With r2SCAN, we obtain for a neutral v_W center in B7 W1 Y3 (Cmcm) (W-rich regime) a formation energy of 4.14 eV. With r²SCAN+rVV10, we obtain for a neutral v_Nb center in Nb2 Te3 (C2/m) (4i, frac. coords. 0.17 0 0.38, μ_Nb at the Nb-rich limit) a formation energy of 1.41 eV. With r2SCAN, we obtain for a neutral v_B center in B2 Mn5 Si1 (I4/mcm) (B-rich regime) a formation energy of 2.04 eV. Calculations on a neutral In vacancy in In2SbAs (P-4m2) (In-rich) with r²SCAN+rVV10 yield a formation energy of 2.90 eV.